Computed values

r2SCAN run on Si-doped polar orthorhombic (Pca2_1) HfO2 with Si on 3.12% of the cation sites and uncompensated vacancies on 1.56% of the O sites, mechanically free, single Hf31SiO63 SQS, monodomain, long axis as 1, polarization as 3, sign of P taken from the fluorite reference (remark: not checked against measurements) finished: stress-form piezoelectric constant (e33) = -1.39 C m⁻², stress-form piezoelectric constant (e31) = -1.72 C m⁻², stress-form piezoelectric constant (e32) = -1.18 C m⁻², stress-form piezoelectric constant (e15) = -0.33 C m⁻², stress-form piezoelectric constant (e24) = 0.90 C m⁻²